DFT results

formula  space group  case  functional  remark  result
Ru  P63/mmc  Al-S pair (Al on Ru's site and S on Ru's site), 96-site supercell  r2SCAN  -  Al-S distance (in the most stable configuration found) 3.02 Å
anion-site Se-doped P21/c monoclinic ZrO₂ at 3.12% of anion sites  -  fully relaxed Zr₃₂O₆₂Se₂ supercell  HSE06  not checked against measurements  calculated band gap (counting any defect levels) 3.6 eV
wet-etch step in which H₃PO₄ in water breaks the Ti-O bond of the TiO₂ cluster model Ti(OH)₃-OTi(OH)₃  -  1 M etchant, 4 more waters treated explicitly, bond from the metal to the incoming group forms first  PBE0-D3(BJ)/SMD//B3LYP-D4  this method missed its lab check; the change with temperature is unreliable; a lower path may exist; the metal has fewer neighbors than in many solids, so may react far more easily than its film; the metal may hold too few waters; ωB97M-V's barriers on metals are below measured ones; forms with a further bridge, which can be much lower, were left out  log10 of the Eyring rate per bond in s⁻¹ (80 °C, 1 mol/L of etchant) 5.5; log10 of the Eyring rate per bond in s⁻¹ (160 °C, 1 mol/L of etchant) 6.1
gaseous MoO2  -  name: molybdenum dioxide  PBE0-D3(BJ)//ωB97X-D3(BJ)  -  adiabatic electron affinity 2.06 eV
wet-etch step in which HF in water breaks the Zn-S bond of the ZnS cluster model Zn(OH)(H₂O)₂-SH  -  1 M etchant, 3 more waters treated explicitly, bond from the metal to the incoming group forms first  ωB97M-V/C-PCM//B3LYP-D4  this method missed its lab check; the change with temperature is unreliable; the metal has fewer neighbors than in many solids, so may react far more easily than its film; the metal may hold too few waters; ωB97M-V's barriers on metals are below measured ones  log10 of the Eyring rate per bond in s⁻¹ (80 °C, 1 mol/L of etchant) 3.0
SiO₂(101) (α-cristobalite, 4.9 single silanols/nm²)  -  band of the O-H stretch of weakly hydrogen-bonded OH bonded to Ru and Si (one mode per cell) at the reacting site after the step Ru(chd)(CO)3 → Ru(chd)(CO)2* + CO (chd = 1,3-cyclohexadiene), 1.6 nm² supercell  PBEsol  the product may have lower forms  mean length of the stretching bonds 0.989 Å
the reaction ZrCp2Cl* + Al(CH3)3Cl* → Zr(CH3)Cp2Cl* + Al(CH3)2Cl* on Al-terminated D023-ZrAl3(110)  -  -  harmonic transition-state theory on r2SCAN+rVV10//rev-vdW-DF2  the same calculation in rev-vdW-DF2 missed its lab check on barriers; only an estimate, as no saddle converged  log10 of the backward rate constant in s⁻¹ (300 °C, per site at unit coverages) 1.3
W(110) slab, initially bare, with I surface coverage of 10.6 atoms per square nanometre  -  reaction I(g) → I(surface), surface unit cell of 0.85 nm²  r2SCAN+rVV10  this method missed its lab check; a rebuilt layer, which a real surface needn't reach  mean reaction energy (from zero up to this coverage) -2.50 eV
cleavage of the Si-Si linkage in the Si cluster model SiH₃-SiH₃ by H2O in aqueous solution  -  neat H₂O, associative path, 6 added explicit H₂O  ωB97M-V/SMD//B3LYP-D4  this method missed its lab check  electronic energy of the reactant complex relative to the separated reactants -14.9 kJ/mol; electronic energy of the first transition state relative to the separated reactants (Si-O forms and 2 H transfers) 67.4 kJ/mol; electronic energy of the first intermediate relative to the separated reactants (adduct) 59.9 kJ/mol; electronic energy of the second transition state relative to the separated reactants (Si-Si breaks) 72.7 kJ/mol; electronic energy of the second intermediate relative to the separated reactants (with the bond broken and a new group on the center) 66.1 kJ/mol; electronic energy of the third transition state relative to the separated reactants (H transfer) 69.7 kJ/mol
clean Si(100)-p(2×2) surface with asymmetric dimers  -  C atom (bonded to H and 2 C, and to Si of the surface) of intact adsorbed Pt(MeCp)Me3, adsorption density 0.85 nm⁻²  r2SCAN on r2SCAN+rVV10 geometries  partly dissociated, with a bond stretched by over 18%; at best metastable, as a reacted form is lower  Bader charge of C (ground state) -0.60 e; adsorbate's gain of Bader electrons with the core hole (which overstates the charge transfer) 0.29
F on O's site in amorphous Ga-Zn oxide (Ga:Zn = 1:1)  -  at an O site originally bonded to Ga at 1.86 Å, Ga at 1.87 Å, Zn at 1.93 Å  r2SCAN  a learned potential made the glass; not checked against measurements; one site in one model; includes a lasting rearrangement of the glass  transition level below conduction band (+1/-1) -0.32 eV
amorphous multicomponent oxide with In, Ga and Zn cations in a mole ratio of 4:1:1  -  O atom (neighbours Ga at 1.86 Å (which has 4 O), Zn at 2.02 Å (4 O), In at 2.24 Å (5 O), In at 2.43 Å (6 O); 2.14 Å from the defect) at an O vacancy (charge +2; the missing O was bonded to 2 In and 1 Ga; nearest metals In at 2.0 Å, Ga at 2.1 Å, In at 2.7 Å, Zn at 3.1 Å and Ga at 3.1 Å)  r2SCAN ΔSCF  not checked against measurements; a learned potential made the glass; without the cell's charged background, about 0.2 eV higher per unit of positive charge  core-level O 1s binding-energy shift (relative to its element's mean in the defect-free film) 0.69 eV
tantalum nitride  P6̄2m  B interstitial defect, minimum-energy position, for B₂H₆ decomposing to dissolved B and free H₂  r2SCAN+rVV10 on rescaled r2SCAN geometries  not checked against measurements  solution energy (without zero-point energy) 3.45 eV; solution energy (with zero-point energy from r2SCAN) 3.14 eV
iridium monosilicide  Pnma  Be atom occupying an Ir lattice site, chemical-potential range limited by precipitation of the pure elements or by vacancies forming spontaneously, without other compounds as competing phases  PBEsol on r2SCAN geometries  not checked against measurements  solution energy (Ir-rich, Be from bulk Be) 1.10 eV; solution energy (Si-rich, Be from bulk Be) -0.36 eV
amorphous In-Ga oxide (In:Ga = 1:1)  -  O atom (bonded to 3 In and 1 Ga; 2.86 Å from the defect) at an O vacancy holding one H (charge -1; as H on metal; the missing O was bonded to 2 In and 2 Ga; nearest metals Ga at 1.9 Å, In at 2.1 Å, In at 2.2 Å, Ga at 2.3 Å and Ga at 3.6 Å)  r2SCAN  such values missed their lab check; a learned potential made the glass; metals trap two of the electrons, and in HSE06 such forms are almost never as stable as charge +1; the sign means little, as η is near 1  quadrupole coupling C_Q of ¹⁷O 1.54 MHz; field-gradient asymmetry η 0.93
formation of H₂S and Zn(OH)₂(H₂O)₂ from H₂O and Zn(OH)(SH)(H₂O)₂ in aqueous solution  -  un-ionized molecules at 1 M in pure water, without explicit solvation  LC-ωPBE-D3(BJ)/SMD//B3LYP-D4  checked against only a few measurements  Gibbs energy of reaction at 25 °C 49.7 kJ/mol
α-PbO₂-type TiO₂ with 1 C substituted for Ti per 16 formula units  -  no external stress  LDA  the same calculation in r2SCAN+rVV10 missed its lab check; these methods wrongly put other TiO2 phases below rutile; the α-PbO2-type cell's phonons weren't tested  energy relative to the rutile phase -13.2 meV per formula unit
the gas-phase protolysis Ru(NH2)F4 + NH3 → Ru(NH2)2F3 + HF  -  -  PBE0-D3(BJ)//ωB97X-D3(BJ)  the same calculation in ωB97M-V missed its lab check on activation energies  activation enthalpy at 298 K (from separated reactants, doublet path) -41.6 kJ/mol
Ta₃N₅ with an amorphous structure  -  reaction Ta-N + H2 → Ta-H + H-N of one molecule with one Ta-N bond, at one 2.2 Å bond picked for a low transition state, with the attacked Ta bonded to 6 N, and the leaving N to 4 Ta at angles of 96°, 98° and 160° to the bond, in the product  r2SCAN+rVV10  a learned potential made the glass; other bonds change too; the attacked bond doesn't fully break  Bader charge of the attacked Ta 2.55 e; Bader charge of the leaving N -1.52 e; Bader charge of the molecule's attacking H -0.45 e; Bader charge of the transferred H 0.45 e
hafnium oxide  Pca2₁  Ta atom occupying a Hf lattice site, charge -1, spin 1, about C1 symmetry, nucleus: Hf with 7 O at 2.05 to 2.26 Å, 3.51 Å from the atom with the most spin  r2SCAN on HSE06 geometries  the electron may be partly the host's own  net spin on the atom (in its Voronoi cell) 0.009 electrons
amorphous multicomponent oxide with In, Ga and Zn cations in a mole ratio of 10:1:1  -  In atom (bonded to 6 O; 3.84 Å from the defect) at an O vacancy with one H 3.1 Å away (charge -1; as H on metal; the missing O was bonded to 4 In; the metals nearest to the vacant site are In at 1.7 Å, In at 1.9 Å, In at 2.2 Å, In at 3.1 Å and In at 3.7 Å)  r2SCAN  such values missed their lab check, which had only other elements; a learned potential made the glass; it may ionize in a larger cell; metals trap two of the electrons, and in HSE06 such forms are almost never as stable as charge +1  quadrupole coupling C_Q of ¹¹⁵In -137 MHz; field-gradient asymmetry η 0.89
a-In-Zn-O (cation ratio In:Zn = 5:1)  -  O atom (bonded to 4 In at 2.11 to 2.31 Å), no defects, quench #5  r2SCAN with semicore states  such values missed their lab check; a learned potential made the glass  quadrupole coupling C_Q of ¹⁷O 2.63 MHz
rearranged form of bare β-Si3N4(0001)  -  recoil ejection of Si from the surface, kick 25° from the outward normal at a random open azimuth to the Si atom, which has 3 Si-N bonds to the surface and lies 0.66 Å below the highest atom, 1.50 nm² cell at 0 K, one trajectory after a recoil of 19.74 eV, the departing fragment being the kicked atoms with any ligands that hung on them, less any that have broken away  r2SCAN molecular dynamics  -  force pulling the departing fragment back (at 44.63 fs) 3.88 eV/Å; force pulling the departing fragment back (at 58.71 fs) 5.84 eV/Å; force pulling the departing fragment back (at 76.83 fs) 4.17 eV/Å; force pulling the departing fragment back (at 93.91 fs) 4.38 eV/Å
pristine InAs (110) facet  -  Hf atom (in Cl3Hf; bonded to 3 Cl, and to As of the surface) of the adsorbed product of the step HfCl4 → HfCl3* + Cl*, adsorption density 0.64 nm⁻²  HSE06 ΔSCF on r2SCAN+rVV10 geometries  not checked against measurements; the product may have lower forms; less sure, as electrons probably drifted into a level that the hole pulls down; less sure for a transition metal in a compound  core-level Hf 4f7/2 binding-energy shift (relative to Hf bonded to 4 Cl in gaseous HfCl4) -2.34 eV
reaction Ru(dmbd)(CO)3* → Ru(CH3C(CH2)C(CH2)CH2)(CO)3* + H* on Al-terminated RuAl(100) precovered with 14.9 Al per nm²  -  1.61 nm² cell, dmbd: 2,3-dimethylbutadiene  harmonic transition-state theory on RPBE//rev-vdW-DF2  the surface itself rearranges; an adsorbed state may be short-lived; the barrier may be far too high, as the path may not begin at the reactant's lowest pose; the layer is metastable; DFT didn't follow the whole path; may be too fast, as any rise to the separated fragments isn't counted; the reactant is unbound in this method, so this means little  log10 of the forward rate constant in s⁻¹ (200 °C) -0.9; log10 of the forward rate constant in s⁻¹ (300 °C) 1.5; log10 of the forward rate constant in s⁻¹ (400 °C) 3.2
hydrogen interstitial (H_i) in amorphous In-Hf oxide with In:Hf = 5:1  -  OH species in charge state +1, O–Hf bond length 2.10 Å, O–In bond length 2.10 Å, nonbonded H···O 1.95 Å to the next O  r2SCAN  a learned potential made the glass; this method's wavenumbers just missed their lab check  harmonic O-H stretch wavenumber 3542 cm-1; O-H bond length 0.973 Å; Bader charge of H 0.59 e
GaN(0001) at an Cl coverage of 3/4 relative to the outermost Ga atoms  -  recoil ejection of N from the surface, single recoil event of 12.44 eV, N knocked outward at 0° to the surface normal, starting 2.76 Å below the highest atom, 4 N-Ga bonds to the substrate, 1.05 nm² supercell at 0 K  r2SCAN molecular dynamics  -  kinetic energy of the N along the normal (at 49.71 fs) 0.83 eV; kinetic energy of the N along the normal (at 64.56 fs) 0.92 eV; kinetic energy of the N along the normal (at 76.51 fs) 0.94 eV; kinetic energy of the N along the normal (at 90.89 fs) 0.93 eV
a-SiO₂ with one OH per six Si and one extra Ge atom  -  charge q = 0, average of all cells  r2SCAN  the glass is a bond-switching model  Bader charge of Ge (at the start of migration) 1.32 e; net spin moment (at the start of migration) 0.0 μB; distance from Ge to its nearest atom (at the start of migration) 1.74 Å; strain energy of the glass (at the start of migration) 6.31 eV
HCO adsorbed on Al/Cu-terminated θ-CuAl₂(101)  -  -  rev-vdW-DF2  the surface itself rearranges  shortest bond from adsorbate C to surface Al 2.00 Å; shortest bond from adsorbate C to surface Cu 2.06 Å; shortest bond from adsorbate O to surface Al 1.83 Å; C-H bond length within the adsorbate 1.10 Å; C-O bond length within the adsorbate 1.51 Å
a-In-Ga-O (cation ratio In:Ga = 1:2)  -  Ga atom (bonded to 5 O; 3.76 Å from the defect) at an O vacancy (charge +2; the missing O was bonded to 3 Ga; nearest metals Ga at 1.9 Å, Ga at 2.2 Å, Ga at 2.6 Å, In at 2.8 Å and Ga at 3.1 Å)  r2SCAN  such values missed their lab check; a learned potential made the glass; includes a lasting rearrangement of the glass  quadrupole coupling C_Q of ⁷¹Ga -16.3 MHz; field-gradient asymmetry η 0.72
a-In-Zn-O (cation ratio In:Zn = 1:5)  -  Zn atom (bonded to 4 O; 3.73 Å from the defect) at an O vacancy holding two H (charge +2; as one H on metal and a hydroxyl; the missing O was bonded to 2 In and 2 Zn; nearest metals Zn at 1.9 Å, Zn at 1.9 Å, In at 2.6 Å, In at 2.9 Å and Zn at 3.3 Å)  LAK on r2SCAN geometries  such values missed their lab check; a learned potential made the glass  quadrupole coupling C_Q of ⁶⁷Zn 38.0 MHz
HF₂⁻ etching step on Si(OH)₂-O in the Si(OH)₂O(SiH₂O)₄ ring model of SiO₂, cleaving its Si-O bond in water  -  3 extra explicit H2O, [etchant] = 1 M, associative pathway  PBE0-D3(BJ)/SMD//B3LYP-D4  this method missed its lab check; no saddle was found, so a constrained structure stands in for it  Gibbs energy of the second transition state relative to the separated reactants (Si-O breaks and H transfer, 25 °C) 45.4 kJ/mol